Calculated properties

O vacancy near the interface of amorphous Al2O3 on single-layer MoS2, 6.3 Å into the amorphous Al2O3 from interface 2, at a site bonded to 3 Al | r2SCAN+rVV10 (remark: one site in one model; one charge is only metastable; includes a wider rearrangement of the stack; not converged with the cell's size; an unsure charge correction; the same calculation in HSE06 missed its lab check) | CTL (+1/0) referenced to the VBM of single-layer MoS2: 1.74 eV
the reaction HCHO* → HCO* + H* on Mo(110) precovered with 10.7 F per nm², 1.12 nm² cell | harmonic transition-state theory on rev-vdW-DF2 (remark: this method missed its lab check on clean surfaces' barriers; the layer has a lower arrangement that the search missed; the layer rearranges into a higher form than its reference, and a lower one may exist; any barrier to entering the layer is left out) | log10 of the reactive uptake coefficient at 300 °C, excluding site blocking by the layer: 0.0
gaseous SbMe2Ph, name: dimethyl(phenyl)antimony | B2GP-PLYP-D3(BJ)//ωB97X-D3(BJ) (remark: not checked against measurements) | IE_v: 8.30 eV | adiabatic IP: 7.65 eV
the aqueous cleavage of the Si-N bond of Si(NHSiH3)F2-NHSiH3 (a cluster model of silicon nitride) by water (helped by H3PO4), 3 further explicit waters, etchant at 1 mol/L, associative path | r2SCAN-D4/SMD//B3LYP-D4 (remark: this method missed its lab check) | relative free energy ΔG of the adduct IM1 at 25 °C (separated reactants taken as zero): 16.4 kJ mol⁻¹
MgO (space group Fm-3m), Li on Mg's site next to interstitial H, charge -1, spin 1/2, about C3v symmetry, nucleus: Mg with 6 O at 1.98 to 2.12 Å, 3.62 Å from the atom with the most spin, mean of 3 alike | DFT-HSE06 (remark: this charge is never the stable one; the isotropic part lacks core polarization) | principal value of A(²⁵Mg) with the lowest magnitude: -2.35 MHz | ²⁵Mg principal hyperfine coupling constant of intermediate magnitude: -2.41 MHz | ²⁵Mg principal hyperfine coupling constant of largest magnitude: -3.34 MHz
the transition state of the gas-phase reaction HfCpCl3 + Si(NH2)(OSiH3)3 → Hf(NHSi(OSiH3)3)CpCl2 + HCl, singlet path; second reactant: a molecular model of an amino group on oxide; surface modeled: silicon oxynitride | ωB97X-D3(BJ) (remark: another of the model's groups binds in the highest saddle, which may lie too low) | absolute frequency of the imaginary mode: 32 1/cm | length of the additional Hf-O bond between the two reactants: 2.32 Å | Hf-O MBO (additional reactant–reactant bond): 0.30 | net charge of the first reactant fragment from Hirshfeld population analysis: 0.06 e
reaction HI* → H* + I* on Ir(111) precovered with 1.9 (Cp) per nm², 1.61 nm² cell | rev-vdW-DF2 (remark: this method missed its lab check on clean surfaces' barriers; the layer has a lower arrangement that the search missed; counts from the reactant's rearranged layer; the top may be too high, as its layer is in a higher form than the reactant's; the saddle is mainly another motion than the bond's breaking) | ETS − E(separately adsorbed products): 2.03 eV
AlAs (space group F-43m), substitutional O on the As site at the Al-core 30° Shockley partial, Burgers vector 1/6⟨112⟩, line along ⟨110⟩, glide plane (111), core structure: glide set, with its core atoms paired along the line, one defect per 16.1 Å of line | dielectric-dependent r2SCAN hybrid on r2SCAN geometries (remark: the same calculation in r2SCAN missed its lab check in Si; includes the potential of a charged line, which depends on the cell) | Eb to the dislocation (q = +1, Eb > 0 attractive): 1.13 eV